Computed values

Task: estimate the r2SCAN meta-GGA result for Cu4Mg4La5 (I4/m).
Answer: elastic constant (C16) 0.7 GPa

Q: What does r2SCAN+rVV10 give for TaMn2Se6 (C2/m)?
A: The elastic constant (C11) is 41.6 GPa, the elastic constant (C12) is 22.7 GPa, the elastic constant (C13) is 26.4 GPa, the elastic constant (C22) is 111 GPa, the elastic constant (C23) is 16.4 GPa and the elastic constant (C33) is 88.3 GPa.

Q: What does r2SCAN meta-GGA give for Ir5Co (C2/m)?
A: The elastic constant (C11) is 544 GPa, the elastic constant (C12) is 211 GPa, the elastic constant (C13) is 219 GPa, the elastic constant (C22) is 677 GPa, the elastic constant (C23) is 150 GPa and the elastic constant (C33) is 644 GPa.

Q: What does r2SCAN+rVV10 give for Zn(NH3)CO3 (Pna21)?
A: The elastic constant (C11) is 39.3 GPa, the elastic constant (C12) is 18.4 GPa, the elastic constant (C13) is 14.5 GPa, the elastic constant (C22) is 60.9 GPa, the elastic constant (C23) is 28.7 GPa and the elastic constant (C33) is 27.3 GPa.

Task: estimate the r2SCAN+rVV10 result for Bi2AuCe (P4/nmm).
Answer: elastic constant (C11) 98.9 GPa, elastic constant (C12) 43.0 GPa, elastic constant (C13) 54.5 GPa, elastic constant (C33) 81.2 GPa, elastic constant (C44) 31.0 GPa and elastic constant (C66) 37.0 GPa

Q: What does r2SCAN meta-GGA give for Au5Sc (C2/m)?
A: The elastic constant (C11) is 182 GPa, the elastic constant (C12) is 131 GPa, the elastic constant (C13) is 111 GPa, the elastic constant (C22) is 172 GPa, the elastic constant (C23) is 129 GPa and the elastic constant (C33) is 147 GPa.

Q: What does r2SCAN+rVV10 give for C14H14AgClN4O6 (C2/c)?
A: The elastic constant (C44) is 18.3 GPa, the elastic constant (C55) is 14.3 GPa, the elastic constant (C66) is 11.2 GPa, the elastic constant (C15) is 6.3 GPa, the elastic constant (C25) is 4.0 GPa and the elastic constant (C35) is 24.5 GPa.

Task: estimate the r2SCAN meta-GGA result for Mg3AgZn (Cmcm).
Answer: elastic constant (C11) 112 GPa, elastic constant (C12) 51.1 GPa, elastic constant (C13) 10.0 GPa, elastic constant (C22) 57.6 GPa, elastic constant (C23) 50.1 GPa and elastic constant (C33) 110 GPa

Task: estimate the r2SCAN meta-GGA result for CuSc3S (Cmcm).
Answer: elastic constant (C11) 140 GPa, elastic constant (C12) 71.1 GPa, elastic constant (C13) 46.8 GPa, elastic constant (C22) 117 GPa, elastic constant (C23) 61.8 GPa and elastic constant (C33) 161 GPa

Q: What does r2SCAN meta-GGA give for Ga2Rh3Ca (P6/mmm)?
A: The elastic constant (C11) is 207 GPa, the elastic constant (C12) is 76.6 GPa, the elastic constant (C13) is 118 GPa, the elastic constant (C33) is 255 GPa and the elastic constant (C44) is 76.2 GPa.

Q: What does r2SCAN meta-GGA give for ZnCoLa (C2/m)?
A: The elastic constant (C11) is 79.2 GPa, the elastic constant (C12) is 67.6 GPa, the elastic constant (C13) is 31.7 GPa, the elastic constant (C22) is 103 GPa, the elastic constant (C23) is 55.5 GPa and the elastic constant (C33) is 63.9 GPa.

Q: What does r2SCAN meta-GGA give for CuCN2 (Cmcm)?
A: The elastic constant (C11) is 215 GPa, the elastic constant (C12) is 23.2 GPa, the elastic constant (C13) is 56.2 GPa, the elastic constant (C22) is 42.2 GPa, the elastic constant (C23) is 16.6 GPa and the elastic constant (C33) is 210 GPa.

Task: estimate the r2SCAN+U result for Mn2Ca3O7 (I4/mmm).
Answer: elastic constant (C11) 333 GPa, elastic constant (C12) 85.3 GPa, elastic constant (C13) 97.1 GPa, elastic constant (C33) 315 GPa, elastic constant (C44) 97.6 GPa and elastic constant (C66) 102 GPa

Q: What does r2SCAN meta-GGA give for Gd3GaO6 (Cmc21)?
A: The elastic constant (C44) is 56.8 GPa, the elastic constant (C55) is 49.6 GPa and the elastic constant (C66) is 47.5 GPa.

Q: What does r2SCAN meta-GGA give for Sn2Zr8C3N3 (P-3m1)?
A: The elastic constant (C11) is 338 GPa, the elastic constant (C12) is 102 GPa, the elastic constant (C13) is 109 GPa, the elastic constant (C33) is 313 GPa, the elastic constant (C44) is 118 GPa and the elastic constant (C14) is 1.7 GPa.

Q: What does r2SCAN+U give for Mn3Mg2O8 (C2/m)?
A: The elastic constant (C11) is 268 GPa, the elastic constant (C12) is 79.1 GPa, the elastic constant (C13) is 117 GPa, the elastic constant (C22) is 318 GPa, the elastic constant (C23) is 93.2 GPa and the elastic constant (C33) is 247 GPa.